DFT results

HfZrGeSiO8 (I-4) / DFT-PBEsol / ΔE_mix vs. I-4 Zr2GeSiO8 and I-4 Hf2GeSiO8 0.349 meV/atom